DFT results

formula; space group; theory; result
ordered Hf0.5Ti0.5Si2; Amm2, No. 38; r²SCAN; "imaginary part of the interband dielectric function at 3 eV 20; imaginary part of the interband dielectric function at 5 eV 16"
Na3CeHo2S6; C2/m, No. 12; r²SCAN; E_form -2.13 eV atom⁻¹
C20H14Cl6Hg3N4; P-1; r²SCAN+rVV10 shifted to the HSE06 gap; "computed optical absorption onset relative to E_g 0.17 eV; lowest photon energy with direct absorption coefficient α_dir ≥ 10 μm⁻¹ 2.77 eV; α at 589 nm (direct transitions only) 0.00 per μm; η_max of an ideal 0.5 μm thick solar cell (direct transitions only) 8.3 %"
MgPdCuAl; F-43m; r²SCAN; "imaginary part of the interband dielectric function at 3 eV 14; imaginary part of the interband dielectric function at 5 eV 5.8"